Computed values

ScIn3C3 in P6_3/mmc / HSE06 / E_form 0.5 eV/atom
C16H11IS in P1 / r2SCAN+D4 / E_form 0.0 eV/atom
YIrP in P-6m2 / LDA (remark: doubtful: it includes the strain energy of another functional's geometry) / E_form -1.2 eV/atom
Cr5Mo4Fe in P4/mmm / r2SCAN (remark: doubtful) / E_form 0.3 eV/atom
KHgH3 in Pm-3m / HSE06 / E_form 0.1 eV/atom
MgZr3N in Pm-3m / vdW-DF-cx / E_form -0.9 eV/atom
BaTiSe3 in P4mm / HSE06 / E_form -1.6 eV/atom
CaRhF6 in R-3 / LDA (remark: doubtful: it includes the strain energy of another functional's geometry) / E_form -2.7 eV/atom
PbMnC2O6 in R-3m / optB88-vdW (remark: doubtful: it includes the strain energy of another functional's geometry) / E_form -1.5 eV/atom
Ni4AgSe8 in F-43m / PBEsol / E_form -0.2 eV/atom
Ti3VCrN5 in R3m / WC (remark: doubtful: it includes the strain energy of another functional's geometry) / E_form -1.7 eV/atom
Sr2PdH4 in I4/mmm / vdW-DF-cx / E_form -0.7 eV/atom
Au7Pd2In2 in Immm / MACE-MPA-0 (machine-learned potential) / E_form -0.2 eV/atom
MgSnBr6 in R-3 / SevenNet-0 (machine-learned potential) / E_form -1.0 eV/atom
La2SeO5 in Aem2 / HSE06+D3(BJ) / E_form -2.7 eV/atom
FrKLuAgCl6 in F-43m / HSE06 / E_form -1.9 eV/atom
Lu2SbBi in R-3m / rSCAN (remark: doubtful: it includes the strain energy of another functional's geometry) / E_form -1.0 eV/atom
TiPdSi2 in Pmmm / PBEsol / E_form -0.6 eV/atom
Mn2Pd4InAs in R-3m / HSE06 (remark: doubtful: it includes the strain energy of another functional's geometry) / E_form -0.7 eV/atom
InAlS2 in C2/m / LDA (remark: doubtful: it includes the strain energy of another functional's geometry) / E_form -0.9 eV/atom
Mn5Co6Cd in Cmmm / BEEF-vdW (remark: doubtful: it includes the strain energy of another functional's geometry) / E_form 0.1 eV/atom
Ba2FeNi3P8 in P-4m2 / r2SCAN / E_form -0.7 eV/atom
Sn6Ge5Si in P3m1 / r2SCAN / E_form 0.1 eV/atom
Zr3SnSi in Cmmm / vdW-DF-cx (remark: doubtful: it includes the strain energy of another functional's geometry) / E_form -0.7 eV/atom